r2SCAN on HSE06 geometries run on 4H-SiC [No. 186], Ni dopant on a Si site, 4H polytype, charge +1, spin 1/2, on the hexagonal site of Si, about Cs symmetry, nucleus: C with 3 Si at 1.87 to 1.88 Å and 1 Ni at 1.94 Å, 1.94 Å from the atom with the most spin finished: net unpaired spin inside the atomic Voronoi polyhedron = 0.245 electrons
r2SCAN on HSE06 geometries run on Si, complex formed by a substitutional Ge impurity and interstitial C, charge -1, spin 1/2, about Cs symmetry, nucleus: Si with 4 Si at 2.32 to 2.36 Å, 3.69 Å from the atom with the most spin, mean of 2 alike finished: net unpaired spin inside the atomic Voronoi polyhedron = 0.026 electrons
PBEsol on HSE06 geometries run on α-quartz SiO2 [P3221], C on Si's site next to Ge on Si's site, charge +1, spin 1/2, about C1 symmetry, nucleus: Si with 4 O at 1.60 to 1.66 Å, 1.66 Å from the atom with the most spin finished: net unpaired spin inside the atomic Voronoi polyhedron = -0.006 electrons
DD-PBE0 on HSE06 geometries run on HfO2 [No. 29], O interstitial, charge -1, spin 1/2, about C1 symmetry, nucleus: Hf with 8 O at 2.06 to 2.49 Å, 2.1 Å from the atom with the most spin (remark: this charge is never the stable one; the electron may be partly the host's own) finished: net unpaired spin inside the atomic Voronoi polyhedron = -0.012 electrons
r2SCAN on HSE06 geometries run on rutile TiO2 [P42/mnm], vacancy of O, charge 0, spin 1, about C1 symmetry, nucleus: O with 3 Ti at 1.88 to 2.03 Å, 2.03 Å from the atom with the most spin finished: net unpaired spin inside the atomic Voronoi polyhedron = 0.009 electrons
r2SCAN on HSE06 geometries run on beta-Si3N4 [No. 176], complex formed by a Ti dopant on a Si site and interstitial H, charge -2, spin 1/2, about Cs symmetry, nucleus: Ti with 1 H at 1.78 Å and 4 N at 1.93 to 2.07 Å, part of the defect and with the most spin finished: net unpaired spin inside the atomic Voronoi polyhedron = 0.803 electrons
DD-PBE0 on HSE06 geometries run on hafnon (HfSiO4), N dopant on an O site, charge 0, spin 1/2, about Cs symmetry, nucleus: Si with 3 O at 1.62 Å and 1 N at 1.71 Å, 1.71 Å from the atom with the most spin finished: net unpaired spin inside the atomic Voronoi polyhedron = 0.015 electrons
r2SCAN on HSE06 geometries run on monoclinic ZrO2, C dopant on an O site, charge +1, spin 1/2, on the O site with 3 Zr at a mean 2.09 Å, about C1 symmetry, nucleus: C with 1 O at 1.38 Å and 3 Zr at 2.28 to 2.50 Å, part of the defect and with the most spin (remark: this charge is never the stable one) finished: net unpaired spin inside the atomic Voronoi polyhedron = 0.621 electrons